DFT results

Formula; System; Functional; Remark; Minimum activation energy for a single vacancy jump, charge state +2 [eV]
O-site vacancy in 2:1 In:Ga amorphous oxide (cation atomic ratio); mean over 4 sites with 3 In + 1 Ga around the O site; HSE06; "a learned potential made the glass; not checked against measurements"; 0.49